Computed values

Crystal & Symmetry & Theory & Result \\
\hline
Ba3CaAl8 & R3m & r2SCAN meta-GGA & orbital-resolved DOS at E_F for Ba 5d (eV⁻¹ per Ba atom) 0.49; orbital-resolved DOS at E_F for Ca 3d (eV⁻¹ per Ca atom) 0.40; orbital-resolved DOS at E_F for Al 3p (eV⁻¹ per Al atom) 0.39 \\
intermetallic TaPt12Sn3 & P4/mmm & r2SCAN meta-GGA & orbital-resolved DOS at E_F for Ta 5d (eV⁻¹ per Ta atom) 0.22; orbital-resolved DOS at E_F for Pt 5d (eV⁻¹ per Pt atom) 0.17; orbital-resolved DOS at E_F for Sn 5s (eV⁻¹ per Sn atom) 0.005; orbital-resolved DOS at E_F for Sn 5p (eV⁻¹ per Sn atom) 0.24 \\
LiAc6Si2S14 & P3 & r2SCAN+rVV10 & orbital-resolved DOS at E_F for Ac 6d (eV⁻¹ per Ac atom) 0.051; orbital-resolved DOS at E_F for Ac 5f (eV⁻¹ per Ac atom) 0.072; orbital-resolved DOS at E_F for Si 3p (eV⁻¹ per Si atom) 0.010; orbital-resolved DOS at E_F for S 3p (eV⁻¹ per S atom) 0.70 \\
intermetallic TiMo6 & R-3m & r2SCAN meta-GGA & orbital-resolved DOS at E_F for Ti 3d (eV⁻¹ per Ti atom) 0.47; orbital-resolved DOS at E_F for Mo 4d (eV⁻¹ per Mo atom) 0.36 \\
Pr3Au6Sn5 & Pmmn & r2SCAN meta-GGA & orbital-resolved DOS at E_F for Pr 5d (eV⁻¹ per Pr atom) 0.63; orbital-resolved DOS at E_F for Au 5d (eV⁻¹ per Au atom) 0.083; orbital-resolved DOS at E_F for Sn 5s (eV⁻¹ per Sn atom) 0.054; orbital-resolved DOS at E_F for Sn 5p (eV⁻¹ per Sn atom) 0.32 \\
intermetallic Ba2Zn5In3 & P-4m2 & r2SCAN meta-GGA & orbital-resolved DOS at E_F for Ba 5d (eV⁻¹ per Ba atom) 0.86; orbital-resolved DOS at E_F for Zn 3d (eV⁻¹ per Zn atom) 0.007; orbital-resolved DOS at E_F for In 5s (eV⁻¹ per In atom) 0.051; orbital-resolved DOS at E_F for In 5p (eV⁻¹ per In atom) 0.37 \\
Ba6Pd3O (barium palladium oxide) & Cmc2_1 & r2SCAN meta-GGA & orbital-resolved DOS at E_F for Ba 5d (eV⁻¹ per Ba atom) 0.72; orbital-resolved DOS at E_F for Pd 4d (eV⁻¹ per Pd atom) 0.069; orbital-resolved DOS at E_F for O 2p (eV⁻¹ per O atom) 0.098 \\
intermetallic CeGa2Al2 & I4/mmm & r2SCAN meta-GGA & orbital-resolved DOS at E_F for Ce 5d (eV⁻¹ per Ce atom) 0.65; orbital-resolved DOS at E_F for Ce 4f (eV⁻¹ per Ce atom) 0.82; orbital-resolved DOS at E_F for Ga 4s (eV⁻¹ per Ga atom) 0.097; orbital-resolved DOS at E_F for Ga 4p (eV⁻¹ per Ga atom) 0.27; orbital-resolved DOS at E_F for Al 3p (eV⁻¹ per Al atom) 0.14 \\